Simulation summary

Ni at the Σ11 (332)[1-10] symmetric tilt grain boundary in fcc Cu, 0.83 solute atoms per nm²
functional: r²SCAN
remark: this method missed its lab check; the solute's site lies off the boundary plane
strongest-binding-site segregation energy, relative to the most stable site in bulk Cu (negative if bound): 0.00 eV